DFT results

DFT (r2SCAN) run on BaAl2HfO6 [P4/mmm] finished: effective mass of electrons = 0.58 m_0
hybrid DFT (HSE06) run on Al6Si5 [R-3c], at 5 GPa finished: effective mass of electrons = 0.22 m_0